Calculated properties

Task: estimate the DFT-HSE06 result for Mg₄HfN₄ [Cmcm].
Answer: calculated energy band gap 2.87 eV

Q: What does DFT-r2SCAN give for SbAs₂Se₆ [C2/c]?
A: The calculated energy band gap is 0.00 eV.

Experiment gives TiO2 (I41/amd) a band gap of 3.2 eV (anatase).
Task: estimate the DFT-r2SCAN result for anatase TiO₂.
Answer: calculated energy band gap 2.53 eV

Task: estimate the DFT-HSE06 result for Ba₂NiZr₃F₂₀ [P1].
Answer: calculated energy band gap 3.83 eV

Q: What does DFT-HSE06 give for Ca3SnTe4 [R-3m]?
A: The calculated energy band gap is 1.92 eV.

Q: What does DFT-HSE06 give for cubic Zn₂Ti₃O₈?
A: The calculated energy band gap is 4.42 eV.

Q: What does r2SCAN+U give for Mn₁₆O₃SeF₂₄ [I222]?
A: The calculated energy band gap is 2.91 eV.

In the lab, PbS (Fm-3m) shows a band gap of 0.41 eV (cubic, 298 K).
Task: estimate the DFT-HSE06 result for B1 PbS.
Answer: calculated energy band gap 0.88 eV

Task: estimate the DFT-r2SCAN result for ordered CuIn₀.₅Al₀.₅Se₁.₅S₀.₅ [P1].
Answer: calculated energy band gap 0.80 eV

Task: estimate the DFT-HSE06 result for Sb3Te2 [C2/m].
Answer: calculated energy band gap 0.00 eV

Task: estimate the DFT-HSE06 result for BaCdAl4O8 [Imm2].
Answer: calculated energy band gap 5.09 eV

Q: What does DFT-HSE06 give for Sr8Fe8O23 [I4/mmm]?
A: The calculated energy band gap is 0.00 eV.